Simulation summary

a-InGaZnO4 surface at a coverage of 6.9 OH/nm², band of the antisymmetric C-H stretch of CH3 bonded to Ga (2 modes per cell) at the reacting site after the step O-GaMe2* + H2O → O-GaMe(OH)* + CH4 (earlier: GaMe3 binds at O-H and loses Me as CH4), 1.2 nm² cell by DFT-PBEsol (remark: not checked against measurements; one small patch, and a learned potential made the glass; the product may have lower forms) -> IR intensity per cell from the dynamic dipole normal to the surface 0.2 km/mol
bare ruthenium (0001) substrate, band of the in-plane vibration of H bonded to three Ru (the higher in wavenumber of 2 such; 6 modes per cell) at the reacting site after the step SiH2* → SiH* + H* (earlier: SiH4 dissociates at its bond to H, then the fragment gives H to the face), 1.0 nm² cell by r2SCAN+rVV10 (remark: not checked against measurements; one H had left the Si atom beforehand, which the equation doesn't show; the product may have lower forms) -> IR intensity per cell from the dynamic dipole normal to the surface 0.9 km/mol